Relaxed structures from a DFT study of F on O's site next to Sn on Hf's site in HfO2 (P21/c); on the O site with 3 Hf at a mean 2.08 Å

They can include metastable forms, forms that only their symmetry keeps from distorting, and reference structures, such as a clean host or a free molecule. Many lattices were held, and may come from another functional. Learned potentials proposed many of the starting structures, and made any amorphous part.

A supercell with the defect (1 F, 47 Hf, 95 O and 1 Sn atoms, net moment 1 μB), relaxed in HSE06:
144
Lattice="-4.2489 10.3633 -5.2169 4.2489 10.3633 5.2169 11.0918 -5.1816 -5.2374" pbc="T T T"
Sn 7.727 5.216 -8.822
O 6.078 6.551 -7.877
O 6.607 3.787 -7.696
O 6.679 9.033 -7.741
O 8.487 11.238 -7.052
O 8.478 0.875 -7.046
O 3.333 6.03 -7.019
O 8.507 6.065 -7.004
Hf 5.093 10.131 -6.768
Hf 5.062 4.976 -6.74
Hf 7.3 2.354 -6.294
Hf 7.292 7.546 -6.312
Hf 2.193 7.561 -6.315
O 9.01 -1.695 -6.03
O 3.901 3.456 -6.015
O 9.016 3.465 -6.03
O -1.211 8.647 -6.019
O 3.914 8.632 -6.034
O 9.018 8.648 -6.03
O 10.837 -3.825 -5.463
O 10.853 1.258 -5.353
O 5.727 11.612 -5.351
O 5.737 1.248 -5.336
O 0.633 6.438 -5.344
O 5.729 6.427 -5.307
O 10.864 6.437 -5.341
O 0.615 11.637 -5.331
O 10.843 11.59 -5.348
O 6.214 3.921 -5.103
O 1.105 9.114 -5.116
O 6.215 9.101 -5.123
O 8.051 1.711 -4.419
O 2.929 6.912 -4.419
O 8.04 6.903 -4.419
O 2.921 12.093 -4.422
O 8.03 12.065 -4.448
F -2.111 12.195 -4.418
Hf 9.79 -2.405 -4.154
Hf 9.758 7.986 -4.152
Hf 9.725 13.148 -4.163
Hf 4.651 13.166 -4.15
Hf 4.651 2.802 -4.139
Hf 9.764 2.808 -4.149
Hf -0.446 7.969 -4.147
Hf 4.652 7.985 -4.143
Hf -0.337 13.245 -4.13
Hf 6.882 0.199 -3.699
Hf 11.996 0.212 -3.717
Hf 1.766 5.404 -3.708
Hf 6.869 5.395 -3.696
Hf 11.989 5.401 -3.705
Hf 1.759 10.574 -3.694
Hf 6.863 10.569 -3.708
Hf 11.979 10.577 -3.717
Hf 6.873 15.757 -3.71
O 8.601 -0.885 -3.426
O 3.474 4.31 -3.413
O 8.587 4.31 -3.424
O -1.54 9.476 -3.377
O 3.483 9.502 -3.427
O 8.584 9.488 -3.423
O 3.49 14.688 -3.431
O 8.581 14.666 -3.415
O 5.313 1.329 -2.727
O 10.425 1.329 -2.746
O 0.198 6.512 -2.729
O 5.302 6.518 -2.719
O 10.415 6.513 -2.738
O 0.198 11.727 -2.726
O 5.305 11.694 -2.741
O 10.412 11.677 -2.741
O 5.305 16.884 -2.739
O 5.786 -1.334 -2.506
O 5.78 3.843 -2.497
O 10.891 3.846 -2.519
O 0.669 3.852 -2.517
O 0.713 9.031 -2.485
O 5.785 9.026 -2.51
O 10.897 9.024 -2.517
O 0.701 14.232 -2.504
O 5.785 14.203 -2.511
O 2.49 0.885 -1.781
O 7.62 0.855 -1.816
O 7.609 6.047 -1.806
O 2.502 6.051 -1.818
O 12.727 6.063 -1.837
O 2.5 11.231 -1.811
O 7.614 11.235 -1.826
O 2.514 16.421 -1.81
Hf 4.208 -0.21 -1.527
Hf -0.908 4.973 -1.524
Hf 4.217 4.972 -1.534
Hf 9.332 4.969 -1.54
Hf -0.868 10.141 -1.499
Hf 4.219 10.15 -1.537
Hf 9.331 10.147 -1.546
Hf -0.901 15.324 -1.521
Hf 4.23 15.332 -1.543
Hf 1.291 2.416 -1.162
Hf 6.457 2.363 -1.106
Hf 11.54 2.371 -1.112
Hf 1.336 7.554 -1.085
Hf 6.44 7.561 -1.093
Hf 11.559 7.561 -1.097
Hf 1.332 12.739 -1.081
Hf 6.443 12.736 -1.096
Hf 1.314 17.927 -1.084
O 8.165 3.449 -0.825
O 3.058 3.467 -0.787
O 13.219 3.485 -0.821
O 3.054 8.641 -0.806
O 8.158 8.647 -0.813
O 3.049 13.826 -0.822
O 4.879 6.443 -0.112
O 9.988 6.441 -0.128
O 4.878 11.621 -0.138
O 0.269 3.93 0.1
O 5.39 3.948 0.11
O 10.459 3.925 0.097
O 0.244 9.103 0.118
O 5.358 9.113 0.102
O 10.469 9.106 0.098
O 0.246 14.276 0.109
O 5.355 14.293 0.099
O 0.165 19.388 0.05
O 2.079 6.898 0.797
O 7.187 6.927 0.797
O 12.303 6.892 0.782
O 2.077 12.081 0.791
O 7.18 12.083 0.799
O 2.061 17.273 0.802
Hf 3.791 7.995 1.081
Hf 8.909 7.998 1.072
Hf 3.783 13.176 1.056
Hf 6.036 5.434 1.53
Hf 6.009 10.576 1.513
O 2.633 4.298 1.803
O 2.614 9.496 1.809
O 7.731 9.504 1.807
O 2.613 14.677 1.8
O 4.458 11.71 2.448
O 4.448 6.528 2.498
O 4.93 9.043 2.707
Hf 3.354 10.155 3.696
